Calculated properties

When RuO4 adsorbed on a full inhibitor layer of trimethoxy(propyl)silane (bound by Si(nPr)(OMe)3 + H* → SiC5H13O2* + CH4O; 2.8 per nm²) on a-SiO2 slab with 4.1 surface OH per nm² (supercell area of 1.45 nm²) is calculated with r²SCAN+rVV10 (remark: not checked against measurements; one patch of a glass that a learned potential made; the slab has a lower form), the E_ads of the molecule (negative = bound) is -0.38 eV.
When one impact of a neutral 35 eV Ar atom on Si(100)-2×1 fully covered by F-Si-Si-F dimers (incident along the normal, aimed at a point 0.1 Å from the highest Si atom, on a line that passes 0.59 Å from F 1.5 Å above the top and 0.10 Å from Si at the top, slab at 0 K, depths below the host's highest atom, negative above it) is calculated with r²SCAN molecular dynamics (remark: one trajectory, not a mean), the depth coordinate of the projectile at time 1 fs is -4.69 angstrom, the depth coordinate of the projectile at time 6 fs is -4.04 angstrom, the depth coordinate of the projectile at time 11 fs is -3.39 angstrom, the depth coordinate of the projectile at time 16.4 fs is -2.75 angstrom, the depth coordinate of the projectile at time 19 fs is -2.50 angstrom and the depth coordinate of the projectile at time 23.9 fs is -2.15 angstrom.
When chlorine atoms randomly occupying nitrogen lattice sites in tetragonal W2N (ditungsten nitride) in I4_1/amd (9% of N sites, equivalent to 3.1 per 100 total lattice sites) is calculated with DFT-PBEsol (remark: a cell changed shape, which a film might not allow), the root-mean-square displacement of atoms from their ideal lattice positions is 0.19 angstrom and the largest principal strain against the perfect crystal at equal volume (in any cell, uncertain by up to 2 points) is 3.5 %.
When SiHCl2* → SiHCl* + Cl* on Mo(110) is calculated with harmonic transition-state theory on RPBE//rev-vdW-DF2 (remark: the saddle is mainly another motion than the bond's breaking), the decadic logarithm of the forward rate coefficient in s⁻¹ at 200 °C is 12.1, the decadic logarithm of the forward rate coefficient in s⁻¹ at 300 °C is 12.1, the decadic logarithm of the forward rate coefficient in s⁻¹ at 400 °C is 12.2 and the log10 of the site-normalized backward rate constant in s⁻¹ at unit coverages, 300 °C is 3.1.
When B interstitial at the (10-11) CTB in hexagonal Ru (ruthenium) in P6_3/mmc is calculated with DFT (r2SCAN) (remark: not checked against measurements), the minimum segregation energy over the fault sites (E_seg < 0 when bound) is -0.476 eV.
We ran r²SCAN-D4/SMD//B3LYP-D4 on the breaking of the Si-Ge bond in a cluster model of SiGe, SiH(GeH3)2-GeH3, on reaction with OH⁻ in the aqueous phase (3 additional explicit H₂O, etchant at 1 mol L⁻¹, associative reaction path) (remark: this method missed its lab check; no saddle was found, so a constrained structure stands in for it) and found that its free energy of the second transition state (Si–Ge bond breaking) relative to the isolated reactants at 25 °C is 50.9 kJ mol⁻¹.
We ran DFT-PBEsol on the polar Pca2₁ phase of ZrO2 with 6.25 cat.% Al and compensating vacancies on 1.56% of O sites (ε = -3% (biaxial), (001) film, Zr30Al2O63 SQS supercell, uniform P reversal along the tetragonal-mediated path) (remark: the same calculation in r2SCAN+rVV10 missed its lab check; real films switch at far lower fields) and found that its intrinsic coercive field from the maximum slope of the switching path, forward is 9.5 MV/cm and its Ec,int from the path's maximum slope, backward direction is 6.4 MV/cm.
When the reaction O-H* + InMe3 → O-InMe2* + CH4 (first ligand exchange) on α-phase Al2O3(0001) surface after hydroxylation, with an areal density of bridging OH of 15.3 nm⁻² (surface supercell of 1.37 nm²) is calculated with transition-state theory on HSE06-D3(BJ)//r²SCAN+rVV10 (remark: r2SCAN+rVV10 missed its lab check on barriers), the log10(k/s⁻¹) from the adsorbed state at 400 °C is 5.5.
We ran optB88-vdW//rev-vdW-DF2 on the reaction Ru(Me-amd)2(CO)2(g) + 2 SiH3Cl(g) → RuSi(s) + 2 CH3NCCH2(g) + SiCl2(g) + 2 HCN(g) + 2 CO(g) + 6 H2(g) (Me-amd: N,N'-dimethylacetamidinate) (remark: this method missed its lab check, putting depositions too far uphill) and found that its electronic contribution to the reaction energy is 9.00 eV, its reaction free energy at 200 °C with each gas at 1 bar is 1.14 eV, its reaction free energy at 300 °C with each gas at 1 bar is -0.24 eV and its reaction free energy at 400 °C with each gas at 1 bar is -1.63 eV.
When the aqueous half-reaction [Cr(OH)(H2O)5]²⁺ + H⁺ + e⁻ ⇌ [Cr(H2O)6]²⁺ is calculated with ωB97M-V/C-PCM//B3LYP-D4 with no outer waters (remark: the same calculation in ωB97M-V/SMD missed its lab check), the standard reduction potential E° versus the standard hydrogen electrode is 0.44 V.
When the gas-phase dissociation Ni(CO)2(PH3) → Ni(CO)2 + PH3 is calculated with ωB97M-V//ωB97X-D3(BJ) (remark: not checked against measurements), the bond cleavage energy at 0 K is 1.08 eV.
When the gas-phase ion-pair formation e⁻ + TiCp(NMe2)3 → Ti(NMe2)3⁺ + Cp⁻ + e⁻ is calculated with PBE0-D3(BJ)//ωB97X-D3(BJ) (remark: not checked against measurements), the thermochemical onset at 0 K is 7.14 eV.
When the gas-phase reaction Ni(tfac)2 → Ni(tfac) + tfac (tfac: trifluoroacetylacetonato) is calculated with a collision-limit estimate on r²SCAN-D4//PBE0-D3(BJ) (remark: not checked against measurements; a ground state's spin is unsure), the log10(k∞,max/s⁻¹) at 200 °C is -22.0, the log10(k∞,max/s⁻¹) at 300 °C is -14.3 and the log10(k∞,max/s⁻¹) at 400 °C is -8.9.
We ran HSE06 on r²SCAN geometries on a Ga atom (bonded to 5 O; 3.67 Å from the defect) at an O vacancy holding one H (charge -1; as H on metal; the missing O was bonded to 3 In and 1 Zn; nearest metals In at 2.1 Å, Zn at 2.3 Å, In at 2.5 Å, In at 2.8 Å and Ga at 3.0 Å) in amorphous InGaZnO4 (a-InGaZnO4) (remark: such values missed their lab check; a learned potential made the glass; it may ionize in a larger cell; metals trap two of the electrons, and in HSE06 such forms are almost never as stable as charge +1; includes a lasting rearrangement of the glass) and found that its ⁷¹Ga quadrupole coupling constant (C_Q) is -25.6 MHz.
When hexafluoroacetylacetone (enol) adsorbed on TiN(111), with a full layer of NH in the places of the next N (1.08 intact molecules per nm²) is calculated with vdW-DF2 (remark: not checked against measurements; an idealized termination; a bond of the surface opens), the energy of adsorption, negative when adsorption is favorable is -1.23 eV.
We ran ωB97M-V/C-PCM//B3LYP-D4 on hydrolysis of the Sc–O bond in the Sc2O3 cluster model ScF2(H2O)-OSc(OH)2(H2O) by H2O in aqueous solution (microsolvated by 3 additional waters, hydrolysis in pure water) (remark: this method missed its lab check; the metal has fewer neighbors than in many solids, so may react far more easily than its film; the metal may hold too few waters; ωB97M-V's barriers on metals are below measured ones; forms with a further bridge, which can be much lower, were left out) and found that its free energy of activation ΔG_act (25 °C, max. rise from reactants or any prior minimum) is 60.0 kJ mol⁻¹ and its log10 of the per-bond transition state theory rate in s⁻¹ at 25 °C in pure H2O is 2.3.